First-principles data

InGaZnO4 [P2/m], Sn on In's site next to Zn on Ga's site, Ga and Zn ordered in rows, charge +1, spin 1/2, on the In site with 6 O at a mean 2.19 Å, about Cs symmetry, nucleus: O with 3 Zn at 1.97 to 1.98 Å and 1 Ga at 2.00 Å, 2.61 Å from the atom with the most spin
functional: hybrid DFT (HSE06)
isotropic ¹⁷O hyperfine coupling a: -11.3 MHz
axial ¹⁷O hyperfine coupling b (A∥ = a + 2b): -14.3 MHz
quadrupole coupling eQVzz/h of ¹⁷O: -1.99 MHz
field-gradient asymmetry η: 0.46
net spin on the atom (in its Voronoi cell): 0.081 electrons
net s spin on the atom (in its PAW sphere): 0.002 electrons

alpha-quartz SiO2 [P3_221], O(i), charge +1, spin 1/2, about C1 symmetry, nucleus: O with 1 O at 1.31 Å and 1 Si at 1.77 Å, part of the defect, 1.31 Å from the atom with the most spin
functional: PBEsol on HSE06 geometries
isotropic ¹⁷O hyperfine coupling a: -19.2 MHz
axial ¹⁷O hyperfine coupling b (A∥ = a + 2b): -74.8 MHz
quadrupole coupling eQVzz/h of ¹⁷O: -13.3 MHz
net spin on the atom (in its Voronoi cell): 0.425 electrons

monoclinic ZrO2 [P21/c], C on O's site, charge +2, spin 1, on the O site with 3 Zr at a mean 2.09 Å, about C1 symmetry, nucleus: O with 3 Zr at 2.04 to 2.14 Å, 2.71 Å from the atom with the most spin
functional: r2SCAN on HSE06 geometries
remark: this charge is never the stable one; the ground state is unsure; in a test radical the isotropic part was over 25% off the all-electron value
isotropic ¹⁷O hyperfine coupling a: -10.3 MHz
axial ¹⁷O hyperfine coupling b (A∥ = a + 2b): -4.24 MHz

monoclinic HfO2 [P21/c], Si on Hf's site next to a vacancy of Hf, charge -3, spin 1/2, about C1 symmetry, nucleus: O with 4 Hf at 2.13 to 2.24 Å, 2.75 Å from the atom with the most spin
functional: r2SCAN on HSE06 geometries
remark: in a test radical the isotropic part was over 25% off the all-electron value
isotropic ¹⁷O hyperfine coupling a: -4.09 MHz
axial ¹⁷O hyperfine coupling b (A∥ = a + 2b): -3.48 MHz

wurtzite ZnO [P63mc], P on O's site, charge 0, spin 1/2, about C1 symmetry, nucleus: O with 4 Zn at 1.96 to 1.98 Å, 3.29 Å from the atom with the most spin
functional: hybrid DFT (HSE06)
isotropic ¹⁷O hyperfine coupling a: -9.67 MHz
axial ¹⁷O hyperfine coupling b (A∥ = a + 2b): -4.42 MHz
quadrupole coupling eQVzz/h of ¹⁷O: -0.80 MHz
field-gradient asymmetry η: 0.60
net spin on the atom (in its Voronoi cell): 0.026 electrons
net s spin on the atom (in its PAW sphere): 0.001 electrons

β-Ga2O3 [C2/m], N(O)–V(Ga) center, charge -1, spin 1/2, on the Ga site with 4 O at a mean 1.84 Å and the O site with 3 Ga at a mean 1.87 Å, about C1 symmetry, nucleus: O with 1 N at 1.34 Å and 1 Ga at 2.05 Å, 1.34 Å from the atom with the most spin
functional: PBEsol on HSE06 geometries
remark: this charge is never the stable one
isotropic ¹⁷O hyperfine coupling a: -12.4 MHz
axial ¹⁷O hyperfine coupling b (A∥ = a + 2b): -43.7 MHz
quadrupole coupling eQVzz/h of ¹⁷O: -11.0 MHz
net spin on the atom (in its Voronoi cell): 0.263 electrons

alpha-quartz GeO2 [P3121], N on O's site, charge +1, spin 1, about C1 symmetry, nucleus: O with 2 Ge at 1.73 to 1.76 Å, 2.65 Å from the atom with the most spin
functional: r2SCAN on HSE06 geometries
remark: a lower, rearranged state exists; in a test radical the isotropic part was over 25% off the all-electron value
isotropic ¹⁷O hyperfine coupling a: -11.5 MHz
axial ¹⁷O hyperfine coupling b (A∥ = a + 2b): -3.89 MHz

HfSiO4 [I4_1/amd], Al(Si), charge +1, spin 1, about C2 symmetry, nucleus: O with 1 Si at 1.63 Å and 2 Hf at 2.11 to 2.32 Å, 2.79 Å from the atom with the most spin, mean of 2 alike
functional: hybrid DFT (HSE06)
remark: a lower, rearranged state exists
isotropic ¹⁷O hyperfine coupling a: -2.58 MHz
axial ¹⁷O hyperfine coupling b (A∥ = a + 2b): -3.13 MHz
quadrupole coupling eQVzz/h of ¹⁷O: 2.99 MHz
field-gradient asymmetry η: 0.85
net spin on the atom (in its Voronoi cell): 0.033 electrons
net s spin on the atom (in its PAW sphere): 0.001 electrons

rutile (TiO2), Al(Ti)–V(O) center, charge 0, spin 1/2, about C1 symmetry, nucleus: O with 3 Ti at 1.87 to 2.01 Å, 2.01 Å from the atom with the most spin
functional: DD-PBE0 on HSE06 geometries
isotropic ¹⁷O hyperfine coupling a: 6.59 MHz
axial ¹⁷O hyperfine coupling b (A∥ = a + 2b): -3.62 MHz
quadrupole coupling eQVzz/h of ¹⁷O: 1.06 MHz
net spin on the atom (in its Voronoi cell): 0.019 electrons

α-Al2O3 [R-3c], Zn(Al), charge 0, spin 1/2, about C1 symmetry, nucleus: O with 3 Al at 1.83 to 1.92 Å and 1 Zn at 1.94 Å, 2.71 Å from the atom with the most spin
functional: hybrid DFT (HSE06)
isotropic ¹⁷O hyperfine coupling a: -9.04 MHz
axial ¹⁷O hyperfine coupling b (A∥ = a + 2b): -11.5 MHz
quadrupole coupling eQVzz/h of ¹⁷O: 2.69 MHz
field-gradient asymmetry η: 0.79
net spin on the atom (in its Voronoi cell): 0.064 electrons
net s spin on the atom (in its PAW sphere): 0.002 electrons

ordered Hf0.5Zr0.5O2 [Pc], Al(Zr), polar orthorhombic phase, Hf and Zr in alternate (001) planes, charge +1, spin 1, about C1 symmetry, nucleus: O with 2 Hf at 2.02 to 2.21 Å and 1 Zr at 2.15 Å, 2.65 Å from the atom with the most spin
functional: DD-PBE0 on HSE06 geometries
remark: a lower, rearranged state exists
isotropic ¹⁷O hyperfine coupling a: -4.53 MHz
axial ¹⁷O hyperfine coupling b (A∥ = a + 2b): -5.53 MHz
quadrupole coupling eQVzz/h of ¹⁷O: 1.82 MHz
net spin on the atom (in its Voronoi cell): 0.064 electrons

tetragonal SrTiO3 [I4/mcm], vacancy of Sr next to interstitial H, charge 0, spin 1/2, about C1 symmetry, nucleus: O with 2 Ti at 2.06 to 2.09 Å and 2 Sr at 2.69 to 2.78 Å, with the most spin
functional: hybrid DFT (HSE06)
remark: this charge is never the stable one; some of the distortion may be the host's own
isotropic ¹⁷O hyperfine coupling a: -44.0 MHz
axial ¹⁷O hyperfine coupling b (A∥ = a + 2b): -118 MHz
quadrupole coupling eQVzz/h of ¹⁷O: -13.8 MHz
field-gradient asymmetry η: 0.26
net spin on the atom (in its Voronoi cell): 0.802 electrons
net s spin on the atom (in its PAW sphere): 0.011 electrons